PBEsol predicts that cubic TiZrAl4 [F-43m] has a formation energy per atom of -0.4 eV/atom. r2SCAN predicts that orthorhombic RuNi3Cu4 [Cmm2] has a formation energy per atom of 0.1 eV/atom. PET-MAD-S 1.6 (machine-learned potential) predicts that tetragonal Cd8Ge [I4/mmm] has a formation energy per atom of 0.1 eV/atom. LDA predicts that orthorhombic IrRh2Fe3Pt2 [Fmmm] (remark: doubtful: it includes the strain energy of another functional's geometry) has a formation energy per atom of -0.1 eV/atom. SG4 predicts that CdAl2B6 [P6/mmm] has a formation energy per atom of 0.2 eV/atom. PET-OMat-S (machine-learned potential) predicts that trigonal Pd2Ni [P-3m1] has a formation energy per atom of 0.0 eV/atom. LDA predicts that rhombohedral CdLi4As2 [R-3m] has a formation energy per atom of -0.6 eV/atom. LDA gives orthorhombic FeNi5 [Cmmm] (remark: doubtful: it includes the strain energy of another functional's geometry) a formation energy per atom of 0.0 eV/atom. MACE-MPA-0 (machine-learned potential) gives rhombohedral Ta2Co3Ag2 [R3m] a formation energy per atom of 0.3 eV/atom. PET-OMat-S (machine-learned potential) gives orthorhombic Pb3SnSeTe2S [Fmm2] a formation energy per atom of -0.4 eV/atom. PBEsol gives SnCuO2 [P21/m] a formation energy per atom of -0.9 eV/atom. PBEsol gives LaNa3Se3 [R-3] a formation energy per atom of -1.4 eV/atom. PET-OMat-S (machine-learned potential) predicts that monoclinic Fe3PtNi4 [C2/m] has a formation energy per atom of -0.1 eV/atom. r2SCAN-L predicts that rhombohedral ZnSiCl6 [R-3] has a formation energy per atom of -1.1 eV/atom. PET-OMat-S (machine-learned potential) predicts that tetragonal ZrFe2In5 [I4/mmm] has a formation energy per atom of 0.1 eV/atom. LDA gives tetragonal Hf2FeIn [P4/mmm] (remark: doubtful: it relaxed to a cell whose proportions differ from the given one's by over 8%) a formation energy per atom of -0.3 eV/atom. LDA predicts that hexagonal Ni3AgInBi [P-6m2] has a formation energy per atom of 0.3 eV/atom. MACE-MPA-0 (machine-learned potential) gives tetragonal Ti3VRu4 [P4/mmm] a formation energy per atom of -0.6 eV/atom. r2SCAN gives monoclinic B5NPSb3 [Cm] a formation energy per atom of 0.3 eV/atom. PET-OMat-S (machine-learned potential) predicts that Lu2SSe2 [Immm] has a formation energy per atom of -1.9 eV/atom. r2SCAN gives trigonal Nb2Ru3Mo4 [P-3m1] a formation energy per atom of 0.1 eV/atom. r2SCAN predicts that rhombohedral Hf3Ru4Zn [R-3m] has a formation energy per atom of -0.7 eV/atom. r2SCAN gives monoclinic ZnPtBi2O8 [P2/m] (remark: doubtful: it includes the strain energy of another functional's geometry) a formation energy per atom of -1.0 eV/atom. optPBE-vdW predicts that tetragonal ScZn4As2 [P42/mnm] has a formation energy per atom of -0.1 eV/atom. PBEsol predicts that trigonal CrGaF6 [P-3] has a formation energy per atom of -2.6 eV/atom. PET-OMat-S (machine-learned potential) predicts that tetragonal K2TeCl4I2 [I4/mmm] has a formation energy per atom of -1.2 eV/atom. r2SCAN+D3(BJ) predicts that monoclinic Bi4S2TeSeCl4 [Cm] has a formation energy per atom of -0.8 eV/atom. LAK gives rhombohedral BaRa2Al3Si3H3 [R3] (remark: doubtful: it includes the strain energy of another functional's geometry) a formation energy per atom of -0.4 eV/atom. PBEsol predicts that Ag2ReCl6 [Fm-3m] has a formation energy per atom of -0.3 eV/atom. LDA predicts that cubic Rb2NbBr6 [Fm-3m] (remark: doubtful: it includes the strain energy of another functional's geometry) has a formation energy per atom of -1.6 eV/atom. SevenNet-l3i5 (machine-learned potential) predicts that tetragonal Ba3SrMg4 [P4/mmm] has a formation energy per atom of 0.0 eV/atom. r2SCAN+rVV10 gives triclinic Ag2Sn3SiAs6 [P1] (remark: doubtful: it includes the strain energy of another functional's geometry) a formation energy per atom of 0.0 eV/atom.